Task: estimate the r2SCAN+rVV10 result for orthorhombic CuMnRb₂Se₄ (#70).
Answer: electron mass (along c) 0.63 m_e, electron mass (along b) 1.0 m_e and electron mass (along a) 1.3 m_e

Q: What does r2SCAN+rVV10 give for trigonal Ba₂Br₂Te (#164)?
A: The electron mass (in the ab plane) is 0.59 m_e and the electron mass (along c) is 0.55 m_e.